Compound & Space group & Case & Method & Remark & Result \\
\hline
orthorhombic CuZn₃Sn₂ & Pmm2 & (100) in-plane biaxial strain of +1% & SevenNet-0 (machine-learned potential) & - & volume 19.6 Å³ per atom \\
orthorhombic AuCuSn₈ & C222 & +1.5% shear deformation between [100] and [001] & PET-OMat-S (machine-learned potential) & - & energy relative to the unstrained cell 0.330 meV/atom; shear stress 0.284 GPa \\
rhombohedral PbHgTe₂ & R3̄m & - & MACE-MPA-0 (machine-learned potential) & - & volume 32.0 Å³ per atom \\
alpha-Ti & P63/mmc & - & DFT (LDA) & without LO-TO splitting & highest zone-center phonon frequency 212 cm⁻¹ \\